Simulation summary

PBE0-D3(BJ) on r2SCAN+rVV10 geometries gives the reaction Ge-Se + NH3 → Ge-NH2 + H-Se of one molecule with one Ge-Se bond in a-GeSe (attack on Ge bonded to 2 Se and 2 Ge at one representative 2.4 Å bond, leaving Se bonded to 2 Ge, 94° bond angle at that Se) (remark: barely checked against measurements; a learned potential made the glass; other bonds change too; probably about 0.2 eV too low, to judge by coupled cluster on molecules; a higher saddle may lie on the way) a ΔE‡ (relative to the separated gas molecule and glass) of 1.72 eV and an energy barrier relative to the most stable pre-reaction complex at the bond of 1.63 eV.
PW6B95-D3(BJ)//ωB97X-D3(BJ) gives the gas-phase protolysis Ta(CH3)(NH2)2Cl2 + NH3 → Ta(NH2)3Cl2 + CH4 (remark: the same calculation in ωB97M-V missed its lab check on transition metals' reaction enthalpies) a ΔH_rxn at 298 K of -107.8 kJ mol⁻¹.
HSE06 ΔSCF on r2SCAN+rVV10 geometries gives a C atom (bonded to O and 2 C, and to C of the surface; one of 2 alike) of intact adsorbed acetylacetone (enol) on (2×1)-reconstructed bare diamond(100) surface with unbuckled dimers (coverage 0.99 × 10¹⁴ cm⁻²) (remark: at best metastable, as a reacted form is lower) a C 1s binding energy (referenced to the vacuum level of the adsorbate-free surface, calibrated to one measured line) of 291.90 eV and a XPS chemical shift of C 1s from the substrate component of 0.90 eV.
DFT-r2SCAN gives Ru substituting for W at the coincidence interface of tetragonal WSi₂(110) with N-terminated TiN(111) (solute occupying the most compressed W site, one per 0.71 nm², surface cells matched 4:9, rotated by 0.2°, TiN strained 1.2% and 0.4%) (remark: not checked against measurements; an idealized interface, with no sites tried inside the TiN) a ΔE_seg from a substitutional site in bulk WSi₂ (negative = attractive) of -0.69 eV.
PBEsol ΔSCF on HSE06 geometries gives a C atom (bonded to 1 C at 1.51 Å and 3 Si at 1.96 to 1.99 Å; 1.6 Å from the defect's centre; 5.5 Å into the 4H-SiC from the interface) at a Si vacancy (charge +2; 6.8 Å into the 4H-SiC from the interface) in a stack of SiO2 on 4H-SiC(11-20) (remark: atoms' shifts narrowly missed their lab check; one small model of the interface; atoms move off their sites) a ΔBE (C 1s, same atom, with defect minus without) of 1.65 eV, a C 1s chemical shift due to initial-state effects, relative to the same atom in the defect-free system of 1.89 eV and a contribution of final-state screening to the carbon 1s XPS shift compared with the same atom without the defect of -0.24 eV.
RPBE predicts that a Ga dangling bond (backed by two As and one O) near the interface of Al2O3 on Ga-terminated GaAs(001) (0.8 Å into the GaAs from interface 1, the upper cation-terminated (001) face of GaAs against Al2O3, total charge 0, reaction: among the atoms of Ga-H + H′2, a step that breaks Al-H and H-H and forms Ga-H and H-H) (remark: one path at one site in one model; a more direct path may be much lower; a doubtful saddle; no saddle lies above both ends; not checked against measurements) has an activation energy of the reverse reaction of 0.96 eV.
LC-ωPBE-D3(BJ)/SMD//B3LYP-D4 gives the aqueous cleavage of the Si-Ge bond of Si(GeH3)(OH)2-GeH3 (a cluster model of SiGe) by HF (no further explicit waters, etchant at 1 mol/L, direct path with no adduct) (remark: this method missed its lab check; the change with temperature is unreliable; ωB97M-V's barriers for Ge and SiGe are far above those from measured etch rates) a log10(k_Eyring/s⁻¹) per bond at 80 °C with 1 mol/L etchant of -11.7.
r2SCAN molecular dynamics predicts that one impact of a neutral 50 eV Ar atom on β-phase Si₃N₄(0001) with F at 6.0 per nm² and NH at 6.0 per nm² (perpendicular incidence, target point 0.1 Å from the highest Si, line 0.93 Å from F lying 1.1 Å above the top and 0.10 Å from Si lying 0.1 Å below the top, substrate at 0 K, depth zero at the host's highest atom and negative above it) (remark: one trajectory, not a mean) has a depth of the projectile at t = 0.8 fs of -4.24 Å, a depth of the projectile at t = 5 fs of -3.59 Å, a depth of the projectile at t = 9.2 fs of -2.94 Å, a depth of the projectile at t = 13.6 fs of -2.30 Å, a depth of the projectile at t = 18.7 fs of -1.68 Å and a depth of the projectile at t = 25 fs of -1.13 Å.
ωB97M-V/SMD//B3LYP-D4 with 12 explicit outer waters and a learned potential's vibrations predicts that the aqueous conversion of [Co(C6H8N3O2)(H2O)3]⁺ (octahedral, quartet, ligand bound by 1 amine N, 1 carboxyl O and 1 ring N, protonated at ring N) to [Co(C6H8N3O2)(H2O)4]⁺ (octahedral, quartet, ligand bound by 1 amine N and 1 ring N, protonated at ring N) (balanced by liquid water; ligand, in any protonation state: L-histidinate) (remark: not checked against measurements; unsure by about 10 kJ/mol) has a standard Gibbs energy change at 25 °C of 2.0 kJ mol⁻¹.
transition-state theory with Eckart tunneling on ωB97M-V//ωB97X-D3(BJ) gives the reaction WO₂Cl₂ + HN(CH₃)₂ → WO₂(N(CH₃)₂)Cl + HCl in the gas phase (remark: this method missed its lab check on rates) a log10(k_∞/cm³ molecule⁻¹ s⁻¹) at 100 °C of -20.2, a log10(k_∞/cm³ molecule⁻¹ s⁻¹) at 200 °C of -19.1, a log10(k_∞/cm³ molecule⁻¹ s⁻¹) at 300 °C of -18.3 and a log10(k_∞/cm³ molecule⁻¹ s⁻¹) at 400 °C of -17.7.
LAK on r2SCAN geometries gives cubic BN (F-43m) with Se on 3.12% of the N sites (2.7×10²¹ cm⁻³) (periodic array of neutral dopants, at the undoped r2SCAN lattice, no spin-orbit coupling) (remark: not checked against measurements) an E_F relative to the CB edge (undoped host, rigid bands, equal number of added electrons) of 0.721 eV and a g(E_F) of the undoped host in the rigid-band model at equal electron concentration of 6e+21 per eV per cm³.
DFT-HSE06 gives a nearest-neighbor Si_Al–Zr_Al pair in sapphire (alumina) (charge -1, spin 1/2, about C1 symmetry, nucleus: O with 4 Al at 1.88 to 1.97 Å, 3.42 Å from the atom with the most spin) (remark: this charge is never the stable one) a principal component of A(¹⁷O) with the smallest absolute value of -16.7 MHz, an oxygen-17 hyperfine interaction tensor eigenvalue with the middle absolute value of -16.7 MHz, a principal component of A(¹⁷O) with the largest absolute value of -21.1 MHz and a core-polarisation term of the isotropic ¹⁷O HFCC of 0.63 MHz.